Computed values

* GaAs–GaAs₀.₅₆₂₅Sb₀.₄₃₇₅ heterointerface on GaAs(001): HSE06+SOC CBO (GaAs₀.₅₆₂₅Sb₀.₄₃₇₅ − GaAs) 0.151 eV, VBO (GaAs − GaAs₀.₅₆₂₅Sb₀.₄₃₇₅) -0.589 eV, calculated bandgap of GaAs 1.30 eV, calculated bandgap of GaAs₀.₅₆₂₅Sb₀.₄₃₇₅ 0.866 eV
* Rh (111) on Sr-terminated SrZrO₃ (101) (orthorhombic perovskite structure): r²SCAN+rVV10 (remark: this method failed a lab check: a work of adhesion's change between two substrates) interface separation energy 1.14 J/m2, work of adhesion W_ad (at most 2γ_metal) 1.14 J/m2, contact angle 125 deg
* 1L-ZrNCl contacted by Au (111): r²SCAN+rVV10 with HSE06 band edges (remark: this method failed a lab check: a barrier's change between two contacts, against spectra) φ_Bn 0.318 eV, φ_Bp 2.56 eV
* cubic RbI (100) with an orthorhombic Si₂CN₄ (100) overlayer: r²SCAN+rVV10 with HSE06 band edges VBO (Si₂CN₄ − RbI) -1.82 eV, CBO (Si₂CN₄ − RbI) -0.654 eV
* YNi4Si (Cmmm), (130) surface, no spin: r2SCAN meta-GGA specific surface energy 2.09 J/m2
* fcc Pd (110) on a trigonal SrMg₂As₂ (0001) substrate: r²SCAN+rVV10 with HSE06 band edges (remark: this method failed a lab check: a barrier's change between two metals on one substrate) φ_Bn 1.13 eV, φ_Bp 0.726 eV
* orthorhombic Au₂O₃ (110) with a cubic CuBr (110) overlayer: r²SCAN+rVV10 with HSE06 band edges VBO (CuBr − Au₂O₃) 0.420 eV, CBO (CuBr − Au₂O₃) 0.107 eV
* B2 PrMg (110) on a cubic CoAl₂O₄ (110) substrate: r²SCAN+rVV10 with HSE06 band edges (remark: this method failed a lab check: a barrier's change between two metals on one substrate; 4f levels left out) φ_Bn 2.22 eV, φ_Bp 2.87 eV
* K₂Cd₃F₈ (potassium cadmium fluoride) (R-3m, #166): r2SCAN meta-GGA bulk modulus K 38 GPa
* Ni2Ge on Ge(001): r²SCAN with HSE06 band edges φ_Bn 0.667 eV, φ_Bp -0.0142 eV
* Cu (001) on HfC (001) (rock salt structure): r²SCAN+rVV10 interface separation energy 2.53 J/m2, work of adhesion W_ad (at most 2γ_metal) 2.53 J/m2, contact angle 75.3 deg, metal–substrate distance 2.10 angstrom
* chalcopyrite MgGeP₂ (100) with a cubic GaP (110) overlayer: r²SCAN+rVV10 with HSE06 band edges VBO (GaP − MgGeP₂) 0.0347 eV, CBO (GaP − MgGeP₂) 0.162 eV
* GaN–In₀.₁₂₅Ga₀.₈₇₅N heterointerface on In₀.₁₂₅Ga₀.₈₇₅N(0001): HSE06+SOC CBO (In₀.₁₂₅Ga₀.₈₇₅N − GaN) -0.291 eV, calculated bandgap of GaN 3.04 eV, calculated bandgap of In₀.₁₂₅Ga₀.₈₇₅N 2.69 eV
* cubic TiN (100) grown on orthorhombic YAlO₃ (001): r²SCAN+rVV10 (remark: this method failed a lab check: work of separation) work of separation per unit area 1.45 J/m2
* PtTeS/WSe₂ van der Waals heterostructure: r²SCAN+rVV10 (remark: unreliable, as it has next to no gap) binding energy E_b 16.9 meV Å⁻², d_int 3.32 angstrom, potential step due to the interface dipole 0.296 eV
* Ag (111) on Y₂Si₂O₇ (111) (thortveitite structure): r²SCAN+rVV10 with HSE06 band edges φ_Bn 2.73 eV
* I41/amd Sn(110) on Fm-3m LiF(100): r²SCAN+rVV10 shortest interatomic distance across the interface 3.36 angstrom, interface dipole potential step ΔV 0.320 eV
* P63/mmc Ti(0001) on Pbcn MgNb2O6(010), fit 2: r²SCAN+rVV10 shortest interatomic distance across the interface 1.95 angstrom, interface dipole potential step ΔV 0.641 eV
* L21 Co₂FeAl (111) grown on fcc Pb (110), lattice match 4: r²SCAN+rVV10 work of separation per unit area 1.99 J/m2, shortest interatomic distance across the interface 2.65 angstrom, work function of Co₂FeAl minus that of Pb 0.484 eV
* cubic LuPd (110) grown on tetragonal Ba₂HfS₄ (001): r²SCAN+rVV10 shortest interatomic distance across the interface 2.55 angstrom, interface dipole potential step ΔV 1.13 eV
* Pd6Au5As (Immm): r2SCAN meta-GGA average volume per atom 16.2 Å³ per atom
* Fm-3m BaO(100) on P21/m ZrS3(001): r²SCAN+rVV10 with HSE06 band edges VBO (BaO − ZrS₃) 1.09 eV, CBO (BaO − ZrS₃) 2.35 eV
* cubic BN (100) grown on orthorhombic Ca₃VN₃ (100): r²SCAN+rVV10 work of separation per unit area 2.50 J/m2, shortest interatomic distance across the interface 1.48 angstrom, interface dipole potential step ΔV 3.18 eV
* tetragonal MgF₂ (110) with a β-NaN₃ (01-12) overlayer: r²SCAN+rVV10 with HSE06 band edges VBO (NaN₃ − MgF₂) 3.41 eV, CBO (NaN₃ − MgF₂) -0.982 eV